Within r2SCAN+rVV10, Sc4SbTe4 (C2/m, No. 12) is found to have an E_form of -1.4 eV/atom.
Bi2OsSc6 (P-62m, No. 189) was studied in r²SCAN, where its E_form equals -0.6 eV/atom.
SrIn2As2 (P2/m) was studied in r²SCAN, where its E_form equals -0.8 eV/atom.
Ag3Cs3As2 (R-3m, No. 166) was studied in r2SCAN+rVV10, where its E_form equals -0.4 eV/atom.